Computed values

Compound & Symmetry & Case & Theory & Remark & Result \\
\hline
In2Al3N5 & R3m & +2% biaxial strain in the (0001) plane & HSE06 hybrid DFT & - & calculated lowest direct bandgap 2.144 eV \\
monoclinic Fr$_{2}$K$_{2}$Br$_{3}$Cl & #6 & - & HSE06 hybrid DFT & - & calculated energy band gap 5.21 eV \\
cubic La$_{2}$AgSi & #225 & - & r2SCAN meta-GGA & - & average volume per atom 26.6 Å^3/atom \\
rhombohedral SrPtZn$_{2}$ & #166 & in the SrPtAl$_{2}$ lattice & r2SCAN meta-GGA & - & basal-plane ρλ 10.77 10⁻¹⁶ Ω m²; c-axis resistivity scaling figure of merit (ρ$_{0λ}$) 52.90 10⁻¹⁶ Ω m² \\
PdAl4Si & P4/mmm & - & DFT (PBEsol) & - & bulk modulus B$_{0}$ 98 GPa \\
tetragonal Y$_{4}$Ti$_{4}$Ga$_{3}$Ge & #107 & - & HSE06 hybrid DFT & doubtful & net spin moment 0.32 μB per atom \\
rhombohedral ScZn$_{3}$InO$_{6}$ & #160 & - & MACE-MPA-0 (machine-learned potential) & - & average volume per atom 12.9 Å^3/atom \\
orthorhombic BaAl$_{2}$Te$_{4}$ & #66 & - & DFT (PBEsol) & - & heat of formation -0.86 eV/atom \\
KIn4 & I4/mmm & - & optB88-vdW & - & electronic DOS in a window of about ±0.2 eV centered on the Fermi energy 0.324 states/eV per atom \\
Hf2Nb3Pt & R-3m & - & PET-OMAD-S (machine-learned potential) & - & heat of formation -0.32 eV/atom \\
Mg2SeTe & I-42d & -1.2% biaxial strain in the (001) plane & HSE06 hybrid DFT & - & calculated energy band gap 3.28 eV \\
monoclinic Ge$_{5}$Si$_{3}$ & #8 & (010) in-plane biaxial strain of +2% & HSE06 hybrid DFT & - & lattice parameter along the a axis 13.36 Å; cell parameter along the b axis 3.919 Å; unit-cell parameter c 6.975 Å; mass density 4.133 g/cm³; avg. NN distance r$_{NN}$ 2.429 Å; shortest bond length from Si to its first coordination sphere 2.419 Å \\
tetragonal Na$_{2}$Ca$_{2}$AsP & #115 & - & r2SCAN meta-GGA & - & heat of formation -1.02 eV/atom \\
trigonal In$_{7}$Pb$_{2}$ & #162 & - & MS-PBEl & - & average volume per atom 27.4 Å^3/atom \\
tetragonal FeCo$_{4}$Zn$_{3}$ & #123 & - & PBEsol+DMFT & - & maximum long-time d-shell magnetic moment in the paramagnetic phase 2.367 μB; instantaneous d-shell moment (maximum over sites) 2.642 μB \\
tetragonal V$_{3}$Al & #123 & (100) in-plane biaxial strain of -1.6% & MACE-MPA-0 (machine-learned potential) & - & minimum optical phonon frequency ω$_{min}$ at the Γ point (imaginary modes negative) 143.9 cm-1 \\